{"compound": "tetragonal LaOF(101) on 1L-InSe", "method": "r2SCAN+rVV10", "remark": "this method missed its lab check", "out-of-plane static dielectric constant of the film": 13.6}
{"compound": "orthorhombic SrZrO3(010) on cubic Ir(100)", "method": "r2SCAN+rVV10", "remark": "it rests on a soft mode; this method missed its lab check", "out-of-plane static dielectric constant of the film": 34.5}
{"compound": "trigonal La2O3(0001) on cubic Nb(111)", "method": "r2SCAN+rVV10", "remark": "this method missed its lab check", "out-of-plane static dielectric constant of the film": 25.1}
{"compound": "cubic BN(110) on cubic NiAl(110)", "method": "r2SCAN+rVV10", "remark": "this method missed its lab check", "out-of-plane static dielectric constant of the film": 7.14}
{"compound": "Fd-3m MgAl2O4(100) on Fm-3m VN(100)", "method": "r2SCAN+rVV10", "remark": "this method missed its lab check", "out-of-plane static dielectric constant of the film": 7.97}
{"compound": "tetragonal MgF2(100) on cubic RuAl(100)", "method": "r2SCAN+rVV10", "remark": "this method missed its lab check", "out-of-plane static dielectric constant of the film": 5.40}
{"compound": "tetragonal ZrO2(001) on tetragonal MoO2(001)", "method": "r2SCAN+rVV10", "remark": "this method missed its lab check", "out-of-plane static dielectric constant of the film": 17.5}
{"compound": "cubic CaF2(110) on tetragonal RuO2(100)", "method": "r2SCAN+rVV10", "remark": "this method missed its lab check", "out-of-plane static dielectric constant of the film": 7.00}
{"compound": "orthorhombic AlGaN2(100) on hexagonal MoN(11-20)", "method": "r2SCAN+rVV10", "remark": "this method missed its lab check", "out-of-plane static dielectric constant of the film": 8.75}
{"compound": "orthorhombic YF3(010) on tetragonal WSi2(101)", "method": "r2SCAN+rVV10", "remark": "this method missed its lab check", "out-of-plane static dielectric constant of the film": 8.95}
{"compound": "trigonal Si3N4(10-10) on cubic Mo(110)", "method": "r2SCAN+rVV10", "remark": "this method missed its lab check", "out-of-plane static dielectric constant of the film": 7.84}
{"compound": "cubic SrF2(110) on hexagonal Ti(10-11)", "method": "r2SCAN+rVV10", "remark": "this method missed its lab check", "out-of-plane static dielectric constant of the film": 6.42}
{"compound": "I-42m Zr3GeO8(103) on Pm-3m NiAl(110)", "method": "r2SCAN+rVV10", "remark": "this method missed its lab check", "out-of-plane static dielectric constant of the film": 22.3}
{"compound": "cubic HfO2(111) on 1L-MoS2", "method": "r2SCAN+rVV10", "remark": "it rests on a soft mode; this method missed its lab check", "out-of-plane static dielectric constant of the film": 34.6}
{"compound": "Fm-3m MgO(100) on Im-3m Nb(100)", "method": "r2SCAN+rVV10", "remark": "this method missed its lab check", "out-of-plane static dielectric constant of the film": 9.80}
{"compound": "hexagonal Si3N4(10-10) on hexagonal WC(10-11)", "method": "r2SCAN+rVV10", "remark": "this method missed its lab check", "out-of-plane static dielectric constant of the film": 7.76}
{"compound": "Fm-3m ZrO2(111), distorted by relaxation, on Fm-3m Ir(111)", "method": "r2SCAN+rVV10", "remark": "it rests on a soft mode; this method missed its lab check", "out-of-plane static dielectric constant of the film": 35.9}
{"compound": "tetragonal LaOCl(001) on tetragonal Mo2N(001)", "method": "r2SCAN+rVV10", "remark": "this method missed its lab check", "out-of-plane static dielectric constant of the film": 10.5}
{"compound": "cubic CaF2(111) on 1L-WSe2", "method": "r2SCAN+rVV10", "remark": "this method missed its lab check", "out-of-plane static dielectric constant of the film": 6.91}
{"compound": "rhombohedral Al2O3(0001) on cubic Ir(111)", "method": "r2SCAN+rVV10", "remark": "this method missed its lab check", "out-of-plane static dielectric constant of the film": 11.3}
{"compound": "cubic LaAlO3(110) on cubic NiSi2(110)", "method": "r2SCAN+rVV10", "remark": "this method missed its lab check", "out-of-plane static dielectric constant of the film": 29.7}
{"compound": "monoclinic Al2O3(100) on cubic Pt(100)", "method": "r2SCAN+rVV10", "remark": "this method missed its lab check", "out-of-plane static dielectric constant of the film": 8.11}
{"compound": "rhombohedral LaAlO3(01-12) on tetragonal TiAl(001), which rearranged", "method": "r2SCAN+rVV10", "remark": "this method missed its lab check", "out-of-plane static dielectric constant of the film": 26.2}
{"compound": "Fm-3m SrF2(111) on Fm-3m Ni(111)", "method": "r2SCAN+rVV10", "remark": "this method missed its lab check", "out-of-plane static dielectric constant of the film": 6.39}